Computed values

crystal, space group, case, theory, remark, result
TaAu₅, -, "(101̄0) slab, ~13 Å slab cut parallel to {11-20} of the hexagonal parent structure, with Hg occupying the outermost Au sites", PBEsol, -, density of electronic states g(E) within roughly 0.2 eV on either side of the Fermi level 0.553 states/eV per atom
Y₅NiAu₄, "P4/mmm, no. 123", "(101) slab, 10.3 Å thin film", r²SCAN, -, density of electronic states g(E) within roughly 0.2 eV on either side of the Fermi level 0.628 states/eV per atom
ScAuAg, "I4mm, no. 107", "(110) slab, 9.9 Å thin film", PBEsol, -, density of electronic states g(E) within roughly 0.2 eV on either side of the Fermi level 0.580 states/eV per atom
MgNi₃, "P6₃/mmc, no. 194", "(0001) slab, 8.2 Å thin film", HSE06, -, density of electronic states g(E) within roughly 0.2 eV on either side of the Fermi level 0.254 states/eV per atom; spin polarization near the Fermi level -6.28 %; largest on-site spin moment 0.998 μ_B
CaMgAu₂, -, "(101̄0) slab, film thickness ~9 Å, plane indexed on the ordered lattice, Cu replacing the outermost Au atoms", HSEsol, -, density of electronic states g(E) within roughly 0.2 eV on either side of the Fermi level 0.365 states/eV per atom
Rh4Pt5, I4/mmm, -, PBEsol, -, density of electronic states g(E) within roughly 0.2 eV on either side of the Fermi level 1.786 states/eV per atom; isotropic shear modulus μ (Hill approximation) 120.7 GPa; E_VRH 318.2 GPa; stiffness matrix element C11 462.4 GPa; stiffness matrix element C12 185.3 GPa; stiffness matrix element C13 229.6 GPa
IrB₂, "Pmmn, no. 59", -, HSE12s, -, density of electronic states g(E) within roughly 0.2 eV on either side of the Fermi level 0.232 states/eV per atom
YPd2Si2, -, "(100) film, about 8 Å thick, with Ni for the outermost Pd", PBEsol, doubtful, density of electronic states g(E) within roughly 0.2 eV on either side of the Fermi level 0.585 states/eV per atom
V₇Ru₅, "Cmmm, no. 65", "(010) slab, 6.3 Å thin film", LDA, -, density of electronic states g(E) within roughly 0.2 eV on either side of the Fermi level 1.052 states/eV per atom
VRh₅, -, "(010) slab, ~11 Å thick", r²SCAN, -, density of electronic states g(E) within roughly 0.2 eV on either side of the Fermi level 0.952 states/eV per atom
CaAuSb, P63mc, -, r²SCAN, -, density of electronic states g(E) within roughly 0.2 eV on either side of the Fermi level 0.053 states/eV per atom
Nb₂Se, "C2/m, no. 12", "(100) slab, 6.9 Å thin film", r²SCAN, doubtful, density of electronic states g(E) within roughly 0.2 eV on either side of the Fermi level 0.604 states/eV per atom
In3Ga2PSb4, Imm2, -, PBEsol, -, density of electronic states g(E) within roughly 0.2 eV on either side of the Fermi level 0.042 states/eV per atom
Nb₂CuZn₃, "P6₃/mmc, no. 194", "(101̄0) slab, 4.3 Å thin film", BEEF-vdW, -, density of electronic states g(E) within roughly 0.2 eV on either side of the Fermi level 0.688 states/eV per atom
VAu, P21/m, "(100) surface, 8.2 Å film", HISS, -, density of electronic states g(E) within roughly 0.2 eV on either side of the Fermi level 0.431 states/eV per atom
L12 TiAl3, Pm-3m, "(111) surface, 11.4 Å film", OFR2, -, density of electronic states g(E) within roughly 0.2 eV on either side of the Fermi level 0.365 states/eV per atom